Computed values

PBE+U gives LaMnWO6 (space group Cc) a lattice constant a of 5.202 Å, a lattice constant b of 9.256 Å, a lattice constant c of 10.38 Å and a β of the conventional cell of 91.10 °.
r2SCAN+D3(BJ) predicts that Nb2Mo3Se10 (space group Cm) (at 2 GPa) has a lattice constant a of 12.60 Å, a lattice constant b of 3.344 Å, a lattice constant c of 14.88 Å, a density of 6.952 g/cm³, a mean distance to the nearest neighbour of 2.533 Å and a shortest distance from Mo to its first shell of neighbours of 2.509 Å.
DFT (PBEsol) gives PbSn3Au2Sr3 (space group No. 1) (ordering with Cm symmetry, 33% of pairs unlike) a lattice constant a of 4.874 Å, a lattice constant b of 6.281 Å, a lattice constant c of 9.376 Å, a density of 7.954 g/cm³ and a mean distance to the nearest neighbour of 2.934 Å.
DFT (r2SCAN) predicts that BiSb3S3Te3 (space group No. 44) (at a pressure of 2 GPa) has a lattice constant a of 3.810 Å, a lattice constant b of 5.740 Å, a lattice constant c of 24.69 Å, a density of 6.477 g/cm³, a mean distance to the nearest neighbour of 2.816 Å and a shortest distance from Te to its first shell of neighbours of 2.870 Å.